At the r2SCAN level, a pair of substitutional silicon (replacing ruthenium) and interstitial carbon atoms in hexagonal Ru (elemental ruthenium) (P6_3/mmc, #194) (96-atom host supercell) shows a Si-C distance (in the most stable configuration found) of 4.50 Å.
At the r2SCAN level, an O atom (bonded to 4 In; 1.73 Å from the defect) at an O vacancy (charge +2; the missing O was bonded to 4 In; nearest metals In at 2.1 Å, In at 2.3 Å, In at 2.6 Å, In at 2.7 Å and In at 3.3 Å) in amorphous In2O3 (remark: not checked against measurements; a learned potential made the glass; without the cell's charged background, about 0.2 eV higher per unit of positive charge; with the core hole its sign may differ) shows an initial-state O 1s binding-energy shift (relative to its element's mean in the defect-free film) of 0.12 eV and an initial-state O 1s binding-energy shift (relative to the same atom without the defect) of 0.42 eV.
At the HSE06 level, the Y_Hf–Ta_Hf complex in ferroelectric orthorhombic hafnium dioxide (charge -1, spin 1/2, about C1 symmetry, nucleus: Y with 7 O at 2.19 to 2.35 Å, part of the defect, 3.7 Å from the atom with the most spin) (remark: hardly checked against measurements for such a metal; the electron may be partly the host's own; the isotropic part lacks core polarization) shows a principal ⁸⁹Y hyperfine value (smallest in size) of -0.06 MHz, a principal ⁸⁹Y hyperfine value (middle in size) of -0.11 MHz and a principal ⁸⁹Y hyperfine value (largest in size) of -0.36 MHz.
According to RPBE//rev-vdW-DF2, SiCl4* scission to SiCl3* + Cl* on Si-terminated IrSi (011) (axis convention b < a < c) precovered by 10.2 P nm⁻² (lateral cell area: 1.57 nm²) (remark: not checked against measurements; the surface itself rearranges; the layer rearranges into a higher form than its reference, and a lower one may exist; an adsorbed state may be short-lived) has a reaction energy (each species adsorbed separately) of 0.62 eV.
According to r²SCAN molecular dynamics, one impact of a neutral 25 eV Ar atom on β-Si3N4(0001) with F and NH coverages of 6.0 and 6.0 nm⁻² (normal incidence, aimed 0.1 Å from the highest Si atom, on a line passing 0.93 Å from an F 1.1 Å above the top and 0.10 Å from an Si 0.1 Å below the top, slab at 0 K, depths below the host's highest atom, negative above it) (remark: one trajectory, not a mean) has a gain in potential energy (at 1.2 fs) of -0.01 eV, a gain in potential energy (at 7.1 fs) of 0.12 eV, a gain in potential energy (at 13.1 fs) of 1.59 eV, a gain in potential energy (at 19.5 fs) of 6.47 eV, a gain in potential energy (at 21 fs) of 6.78 eV and a gain in potential energy (at 28.2 fs) of 6.18 eV.
At the r2SCAN level, an O atom (bonded to 1 Ga and 2 Zn; to 1 In, 1 Ga and 2 Zn without the defect; 3.29 Å from the defect) at two interstitial H from a split H2 (charge 0; as one H on metal and a hydroxyl; the metals nearest to either H are Zn at 1.6 Å, Ga at 2.5 Å, Zn at 2.5 Å, Ga at 3.2 Å and In at 3.7 Å) in amorphous InGaZnO4 of low density (4.75 g/cm³) (remark: not checked against measurements; a learned potential made the glass; with the core hole its sign may differ) shows an initial-state O 1s binding-energy shift (relative to its element's mean in the defect-free film) of -0.23 eV and an initial-state O 1s binding-energy shift (relative to the same atom without the defect) of -0.01 eV.
According to PBEsol on rescaled r²SCAN geometries, a free-standing (110) slab, 0.7 nm thick, of cubic Nb (columbium) (Im-3m, #229) (3 atomic planes, ordered array of 6.4 H adatoms per nm² on the upper surface, at 300 K, current flow in the [1-1-1] direction) (remark: not checked against measurements) has a ballistic conductance per width (Fermi level shifted by -0.2 eV) of 10.8 G₀/nm, a ballistic conductance per width (Fermi level shifted by -0.1 eV) of 10.8 G₀/nm, a ballistic conductance per width (Fermi level shifted by +0.1 eV) of 10.7 G₀/nm and a ballistic conductance per width (Fermi level shifted by +0.2 eV) of 11.1 G₀/nm.
At the LAK on r²SCAN geometries level, an O atom (bonded to 2 In and 1 Ga; 3.75 Å from the defect) at interstitial H (charge -1; as H on metal; nearest metals In at 1.8 Å, In at 1.9 Å, Ga at 2.6 Å, Ga at 3.0 Å and Ga at 3.1 Å) in indium gallium oxide (amorphous, 1 In per 2 Ga) (remark: such values missed their lab check; a learned potential made the glass; usually not the lowest form at this charge; includes a lasting rearrangement of the glass) shows a quadrupole coupling C_Q of ¹⁷O of 4.84 MHz.
According to r2SCAN, an O atom (bonded to 3 In and 1 Ga at 1.85 to 2.38 Å) in indium gallium oxide (amorphous, 2 In per 1 Ga) (quenched sample no. 7, free of defects) (remark: such values missed their lab check; a learned potential made the glass) has a quadrupole coupling C_Q of ¹⁷O of 3.18 MHz and a field-gradient asymmetry η of 0.25.
At the PBEsol ΔSCF on r²SCAN+rVV10 geometries level, a surface O atom (bonded to O and 3 Ti; 1.8 Å below the adsorbate-free surface's top heavy atom) beside reacted F2 (split into 2 × F (on Ti)) on hydroxylated anatase TiO2(001), with 4.7 terminal OH per nm² (coverage 0.78 per nm²) (remark: its lab check passed, but had no case like this; the real surface's full reconstruction is left out; other products may be lower; less sure, as electrons probably drifted into a level that the hole pulls down) shows a core-level O 1s binding energy (from the vacuum level of the adsorbate-free surface, calibrated to one measured line) of 538.51 eV and a core-level O 1s binding-energy shift (relative to the substrate's own line) of 2.82 eV.
At the finite-field PBEsol level, those unreacted Si-H bonds that were held in place (8 per cell) around the step Cl* + H* → HCl(g) (at two bonded surface atoms (Si-Cl and Si-H)) on Si(110) surface with all other sites capped by H (A_cell = 1.3 nm²) (remark: not checked against measurements; each bond is taken as a local mode) shows a summed infrared intensity of their stretches (before the step, field normal to the surface) of 53 km/mol.
According to r²SCAN+rVV10, AsH3 on the 2×1 Ge(100) surface, each dimer half OH- and half H-terminated, with the OH ends all on one side of the row (molecular adsorbate, areal density 0.78 nm⁻²) has a deformation energy of the surface of 0.03 eV, a deformation energy of the adsorbate of 0.00 eV, an interaction energy of the deformed adsorbate and surface of -0.34 eV, a nonlocal dispersion term of the adsorption energy of -0.17 eV, a zero-point energy change on adsorption of 0.04 eV and a highest harmonic wavenumber of the adsorbate of 2234 cm-1.